Computed values

Q: What does r²SCAN give for a neutral As vacancy in CsNaPtAs2 (C2/c) (30-atom cell)?
A: The net spin moment of the cell is 1 μB and the largest spin moment on one atom is 0.148 μB.

Q: What does HISS give for the neutral Va_{Se} defect (next to 1 Ga and 3 Mn) in Mn3GaVSe8 (R3m) (cell size N_atoms = 26)?
A: The net spin moment of the cell is 26 μB and the largest spin moment on one atom is 4.244 μB.

Q: What does r²SCAN give for Mo substituting for As in NaMgAsO4 (I-4) (1 in 5)?
A: The net spin moment of the cell is 1 μB.

Task: estimate the GGA-PBEsol result for the neutral Sb_{Al} defect (site 7 of 7) in Al7As2Sb5 (P1) (cell size N_atoms = 42) (remark: doubtful).
Answer: net spin moment of the cell 0.219 μB and largest spin moment on one atom 0.031 μB